Simulation summary

Compound	System	Theory	Remark	Result
hydroxylated monoclinic ZrO2(-111) surface (4.5 bridging OH/nm²)	Cl atom (bonded to Ti, and to Zr of the surface; one of 2 alike) of intact adsorbed TiCl4, θ = 0.75 nm⁻²	PBEsol ΔSCF on r2SCAN+rVV10 geometries	its lab check passed, but had no case like this; a bond of the surface opens	BE(Cl 2p3/2) relative to E_vac of the surface prior to adsorption (single-line experimental calibration) 203.35 eV
SiGe (space group F-43m) doped with 7.3×10²⁰ cm⁻³ Zn occupying 3.12% of the Ge sublattice	ordered alloy, neutral dopants in a periodic supercell, undoped r2SCAN lattice parameters, without SOC	LAK on r2SCAN geometries	the same calculation in HSE06 missed its lab check	calculated change in the gap between the host-like VBM and CBM on doping -0.180 eV